First-principles data

crystal & space group & case & theory & remark & result \\
\hline
monoclinic HfO2 (P21/c) alloyed with Mg and W at 6.25% and 6.25% of the metal sites, respectively & - & stress-free, one quasi-random Hf28Mg2W2O64 cell & r²SCAN+rVV10 & not checked against measurements & bulk modulus K (VRH) 182 GPa; Hill shear modulus, GH 97 GPa \\
a-InGaZnO (In:Ga:Zn = 10:1:1) & - & O atom (bonded to 4 In; to 3 In and 1 Ga without the defect; 3.35 Å from the defect) at an O vacancy (charge 0; the missing O was bonded to 3 In and 1 Ga; nearest metals Ga at 1.5 Å, In at 2.2 Å, In at 2.2 Å, In at 2.8 Å and In at 3.6 Å) & r²SCAN & not checked against measurements; a learned potential made the glass; the structure isn't a minimum in HSE06; includes a lasting rearrangement of the glass; with the core hole its sign may differ & initial-state ΔBE(O 1s) vs. the O mean in the defect-free film -0.06 eV; change in the atom's initial-state O 1s binding energy on introducing the defect -0.24 eV \\
amorphous Ga-Zn oxide (Ga:Zn = 1:2) & - & O atom (neighbours Ga at 1.83 Å (which has 4 O), Zn at 1.90 Å (3 O), Zn at 2.01 Å (4 O); 2.82 Å from the defect) at an O vacancy (charge 0; the missing O was bonded to 1 Ga and 3 Zn; nearest metals Zn at 1.5 Å, Ga at 1.7 Å, Zn at 2.0 Å, Zn at 3.1 Å and Zn at 3.2 Å), 1 eV broadening, energy scale calibrated to ZnO's measured peak & r²SCAN with half a core hole & not checked against measurements; a learned potential made the glass & O K-edge absorption intensity at the top of peak 1 of 5 (as a cross section) 1.02 Mb; O K-edge XAS intensity at the top of peak 2 of 5 (as a cross section) 0.88 Mb; O K-edge XANES peak cross-section (peak 3 of 5) 0.79 Mb; photoabsorption cross-section σ at O K-edge peak 4 of 5 0.57 Mb; photoabsorption cross-section σ at O K-edge peak 5 of 5 0.56 Mb \\
cubic yttrium(III) oxide & Ia-3, No. 206 & Y vacancy defect, on the Y site with 6 O neighbours at a mean 2.28 Å, net spin 0 μB at charge -1 and 1 μB at charge -2, in a metastable form at charge -2 & HISS & one charge is never the lowest (negative U); a lower electronic state was found; from an extrapolated curve; such values missed their lab check & energy released on relaxing charge state -2 from the equilibrium geometry of charge state -1 to its own 5.10 eV \\
reaction RuO(dmpd)* → RuO* + dmpd* on Ru(0001) & - & dmpd: 2,4-dimethylpentadienyl & r²SCAN+rVV10//rev-vdW-DF2 & the same calculation in rev-vdW-DF2 missed its lab check; close to its periodic image, so may depend on the cell's size; the barrier may be far too high, as the path may not begin at the reactant's lowest pose; the saddle is mainly another motion than the bond's breaking & reaction barrier measured from the adsorbed reactant 0.87 eV \\
OH-terminated α-cristobalite SiO2(101) bearing 4.9 single Si–OH groups per square nanometer & - & Ge atom (in C10H28GeO2SbSi2; bonded to 2 O and Sb, and to O of the surface) of the adsorbed product of the step O-Ge(OEt)3* + Sb(SiMe3)3 → O-Ge(OEt)2(Sb(SiMe3)2)* + SiMe3(OEt) (earlier: Ge(OEt)4 binds at O-H and loses OEt as EtOH), coverage 0.61 per nm² & r²SCAN ΔSCF on r²SCAN+rVV10 geometries & not checked against measurements; a 3p hole stands in for the 3d one; the product may have lower forms; less sure, as electrons probably drifted into a level that the hole pulls down & core-level Ge 3d5/2 binding-energy shift (relative to Ge bonded to 4 O in gaseous Ge(OEt)4) -0.13 eV; final-state (screening) part of the Ge 3d5/2 shift (relative to Ge bonded to 4 O in gaseous Ge(OEt)4) -1.15 eV \\
InP (indium(III) phosphide) & F-43m, No. 216 & substitutional Mn on the In site at the (111) intrinsic stacking fault, charge -1, relative to its site in the bulk on the polar fault's lower-energy side & r²SCAN (VASP) & not checked against measurements; uncertain by about 0.005 eV from the potential step across the fault & relative energy of the site with local hexagonal stacking 0.4 Å from the fault midplane on the cation-face side 0.026 eV; relative defect energy ΔE at a hexagonal (h) site 3.0 Å from the fault mid-plane towards the anion-polar face 0.004 eV; segregation energy in a cubic-stacked layer 3.9 Å from the fault centre towards the cation face 0.038 eV; segregation energy in a cubic-stacked layer 10.7 Å from the fault centre towards the cation face 0.033 eV \\
surface reaction SiI3CH3_ads → SiI2CH3_ads + I_ads on C54-type TiSi2(131) terminated by both Si and Ti atoms (axis convention a < b < c) & - & - & harmonic transition-state theory on RPBE//rev-vdW-DF2 & it probably has a faster way to split; further bonds break past the saddle & log10 of the backward rate constant in site⁻¹ s⁻¹ at 300 °C and unit coverages 0.0; log10 of the fraction of gas-phase collisions with the surface that lead to reaction at 300 °C 0.0 \\
polar orthorhombic (Pca21) ZrO2 with La on 6.25% of the cation sites, Sc on 6.25% of the cation sites and compensating vacancies on 3.12% of the O sites & - & stress-free, one quasi-random Zr28La2Sc2O62 cell & LDA & not checked against measurements; a more distorted form of the stress-free polar phase is lower & bulk modulus K (VRH) 210 GPa; Hill shear modulus, GH 89 GPa \\
reaction of SiH2(GeH3)–OH (model compound for SiGe) with HF and the H3O⁺ ion that cleaves the Si–O linkage in water & - & 3 further explicit waters, etchant at 1 mol/L, its parts already together, associative path & LC-ωPBE-D3(BJ)/SMD//B3LYP-D4 & this method missed its lab check & complexation free energy at 25 °C (reactant complex minus separated reactants) 27.9 kJ mol⁻¹; Gibbs energy change at 25 °C on going from the separated reactants to transition state 1 (Si-F formation accompanied by 3 H transfers) 45.5 kJ mol⁻¹; Gibbs free energy of the intermediate (adduct) relative to the separated reactants at 25 °C 8.5 kJ mol⁻¹; free energy of the product complex with respect to the isolated reactants at 25 °C 2.4 kJ mol⁻¹ \\
wurtzite gallium(III) nitride & - & complex formed by a P atom occupying a N lattice site and a Ca atom occupying a Ga lattice site, net spin 0 μB at charge +1 and 1 μB at charge 0, in a metastable form at charge +1 & HSE06 & it has rearranged away from the named sites; one vibration describes it poorly; from an extrapolated curve; such values missed their lab check & Huang–Rhys factor in charge state +1, starting from the geometry of charge state 0 34 \\
Ni2Al3 & P-3m1 & Li migration by the vacancy mechanism, on Ni's site, paired with a vacancy of Ni & r²SCAN & not checked against measurements; the whole cell distorts, so it may depend on the cell's size; activation energies built on it missed their lab check & 3D migration barrier 2.67 eV; E_saddle,max (solute hops) − E_min (solute–vacancy pair) 1.45 eV \\
clean (110)-oriented GaAs surface & - & surface Ga atom (bonded to 3 As, and to O of the adsorbate; 0.4 Å below the adsorbate-free surface's top heavy atom; one of 2 alike) beside intact adsorbed O3, coverage 0.74 per nm² & r²SCAN ΔSCF on r²SCAN+rVV10 geometries & its lab check passed, but had no case like this; at best metastable, as a reacted form is lower; a bond of the surface opens & Ga 2p3/2 CLS relative to the substrate component 0.27 eV; Ga 2p3/2 XPS shift due to initial-state effects, measured from the substrate's own peak -0.11 eV; Ga 2p3/2 core-level shift from the substrate line (final-state part only) 0.38 eV \\
gaseous CCl3Br & - & name: bromotrichloromethane & binary-encounter-Bethe (BEB) theory on G0W0 levels//ωB97X-D3(BJ) & not checked against measurements & peak position of the electron-impact ionization cross section 68 eV \\
amorphous ternary oxide containing indium and zinc in a mole ratio of 1 to 1 & - & Zn atom (bonded to 4 O; 3.82 Å from the defect) at interstitial H (charge +1; as a hydroxyl; nearest metals In at 2.4 Å, Zn at 2.4 Å, In at 2.7 Å, Zn at 2.7 Å and In at 2.7 Å) & LAK on r²SCAN geometries & such values missed their lab check; a learned potential made the glass & electric quadrupole interaction constant C_Q(⁶⁷Zn) 15.5 MHz \\
hexagonal lanthanum(III) oxide & P-3m1, No. 164 & complex formed by an O vacancy defect and an Y atom occupying a La lattice site, in its lowest form at each charge & HSE06 & not checked against measurements & ΔV_rel (q = +1, EF = EV) -1.9 Å^3; relaxation volume in charge state +1 with the Fermi level at the conduction band minimum -1.1 Å^3 \\
NiAl (nickel monoaluminide) & Pm-3m, No. 221 & Cd atom occupying an Al lattice site, rich limits set by the pure elements or spontaneous vacancies, ignoring other compounds & optB86b-vdW on r²SCAN geometries & not checked against measurements & dissolution energy of Cd from bulk Cd (Ni-rich) 0.37 eV; dissolution energy of Cd from bulk Cd (Al-rich) 1.44 eV \\
pristine Ta(110) & - & ordered monolayer of the carboxylic acid C13H10O2 (R-COOH → RCOO* + ½ H2, R = biphenyl-4-yl) & BEEF-vdW on rev-vdW-DF2 geometries & not checked against measurements; a small difference, which magnifies errors; at one density or more, a carboxylate has bent over, and binds through its carbon too & differential reaction energy per molecule from 3.72 to 4.35 molecules/nm² (negative = favorable) -2.3 eV; differential reaction energy per molecule from 4.35 to 5.21 molecules/nm² (negative = favorable) 1.9 eV \\
Hf(CH2)(CH3)* → Hf(CH3)* + CH2* on the Si-terminated HfSi(210) surface (b < c < a) & - & - & rev-vdW-DF2 & this method missed its lab check & reaction barrier measured from the adsorbed reactant 1.20 eV \\
alpha-aluminium oxide & - & Ta interstitial defect, charge -1, spin 1, about C1 symmetry, nucleus: Ta with 5 O at 2.14 to 2.23 Å and 2 Al at 2.34 Å, part of the defect and with the most spin & PBEsol on HSE06 geometries & transition-metal guests' couplings missed their lab check; this charge is never the stable one; the ground state is unsure; the orbital term is left out, and may be large; the isotropic part lacks core polarization & ¹⁸¹Ta anisotropic hyperfine parameter b (A∥ = a + 2b) -10.5 MHz \\
reaction Rh(C2H4)2(acac)* → Rh(C2H4)(acac)* + C2H4* on Rh(211) precovered with 11.2 B per nm² & - & 1.78 nm² cell, acac: acetylacetonate & rev-vdW-DF2 & this method missed its lab check on clean surfaces' barriers; DFT didn't follow the whole path; it binds differently on the clean surface & ETS(covered) − ETS(clean), both relative to the gas phase -0.20 eV \\
H2O2* → OOH* + H* on Ir(111) with 1.9 hfac ligands per nm² preadsorbed & - & 1.61 nm² cell, hfac: hexafluoroacetylacetonate & harmonic transition-state theory on optB88-vdW//rev-vdW-DF2 & the same calculation in rev-vdW-DF2 missed its lab check on clean surfaces' barriers; an adsorbed state may be short-lived; the barrier may be far too high, as the path may not begin at the reactant's lowest pose; only an estimate, as no saddle converged; may be too fast, as any rise to the separated fragments isn't counted; a reactant or product has no intact minimum; further bonds break past the saddle & log10 kf(200 °C) in s⁻¹ 7.1; log10 kf(300 °C) in s⁻¹ 8.1; log10 kf(400 °C) in s⁻¹ 8.9 \\
baddeleyite-type hafnium dioxide & - & complex formed by a W atom occupying a Hf lattice site and a Sc atom occupying a Hf lattice site, in its lowest form at each charge & r²SCAN & not checked against measurements & minimum eigenvalue of the elastic dipole tensor P(q = +1), electron chemical potential at the VBM (positive for a defect that expands the host) -10.2 eV; intermediate principal double-force moment of the defect (elastic dipole, positive = expansive), charge +1, Fermi level at the top of the valence band -6.9 eV; largest principal value of the elastic dipole tensor in charge state +1 with the Fermi level at the VBM (positive for lattice expansion) -4.6 eV \\
polar Pca2_1 Hf0.5Zr0.5O2(001) slab between the Ta faces of two TaN(111) electrodes shorted together & - & 8 cation planes thick, ordered alloy, rock-salt TaN strained to fit the film, abrupt single-domain model, polarization counted from cubic fluorite, with 1 O added for each outermost cation at its top interface, polarized away from the top interface, planes counted from the interface that the polarization points away from & r²SCAN+rVV10 & not checked against measurements & mean net Bader charge on the cations of cation layer 7 2.66 e; mean net Bader charge on the cations of cation layer 8 2.13 e \\
MgZn3Se4 & P-43m, No. 215 & Ni atom occupying a Zn lattice site, an ordered alloy & HSE06 & this method missed its lab check on levels & zero-phonon transition energy for hole capture by the q = -1 defect 2.01 eV; structural relaxation energy after a defect of charge -1 captures a hole 0.24 eV; mean phonon energy Eph for capture of a hole by the -1 charge state 26 meV; S (Huang–Rhys, lower bound) for h⁺ capture at q = -1 9.6; classical hole capture barrier (q = -1) 3.19 eV; peak emission energy Eem for hole capture at charge -1 (if radiative) 1.77 eV \\
the reaction SiI3OCH3* → CH3O* + SiI3* on Si-terminated ZrSi2(021) (axes c < a < b) & - & - & rev-vdW-DF2 & not checked against measurements & energy change of the surface reaction, each species adsorbed on its own -1.45 eV \\
4H-carborundum & P6_3mc, No. 186 & complex formed by an O interstitial defect and a Be atom occupying a Si lattice site, in its lowest form at each charge & HSE06 & not checked against measurements & minimum eigenvalue of the elastic dipole tensor P(q = -1), electron chemical potential at the VBM (positive for a defect that expands the host) 4.5 eV; intermediate principal double-force moment of the defect (elastic dipole, positive = expansive), charge -1, Fermi level at the top of the valence band 6.1 eV; largest principal value of the elastic dipole tensor in charge state -1 with the Fermi level at the VBM (positive for lattice expansion) 25.1 eV \\
beta-Ga2O3 & C2/m & Ca on Ga's site next to a vacancy of O, charge +2, spin 1/2, on the Ga site with 4 O at a mean 1.84 Å and the O site with 3 Ga at a mean 1.91 Å, about C1 symmetry, nucleus: Ga with 4 O at 1.81 to 1.90 Å, 1.9 Å from the atom with the most spin & PBEsol on HSE06 geometries & the isotropic part lacks core polarization & ⁶⁹Ga isotropic hyperfine coupling -62.6 MHz; ⁶⁹Ga anisotropic hyperfine parameter b (A∥ = a + 2b) -1.29 MHz \\
IrO2 (iridium dioxide) & P4_2/mnm, No. 136 & diffusion of interstitial Cr & optB86b-vdW on r²SCAN geometries & not checked against measurements & energy barrier for migration parallel to [001] 0.40 eV; 3D migration barrier 1.92 eV; highest saddle-point energy along the Cr diffusion path relative to bulk Cr 1.46 eV \\
HfZrO4 & Pc & F on O's site next to interstitial H, on the O site with 1 Hf + 2 Zr neighbours at a mean 2.11 Å, net spin 0 μB at charge +2 and 1 μB at charge +1 & DD-r²SCAN & one charge is never the lowest (negative U); the pair isn't bound at some charges; the host also self-traps holes; such values missed their lab check & full width at half maximum of the emission band at 0 K for hole capture at charge +1 0.57 eV \\
bare Mo(110) & - & band of the antisymmetric C-H stretch of CH3 bonded to O (2 modes per cell) at the reacting site before the step OMe* → H2C=O* + H* (earlier: OMe is adsorbed alone), 1.1 nm² cell & rev-vdW-DF2 & - & mean bond distance of the stretching bonds 1.101 Å \\
yttrium-doped bulk AlN in the graphite-like hexagonal phase (sheets held planar, 8.33% doping on a cation basis, dopants filling neighboring sheets one by one) & - & stress-free, Al44Y4N48 cell & r²SCAN & not checked against measurements & lattice constant a 3.362 Å; lattice parameter c 4.235 Å \\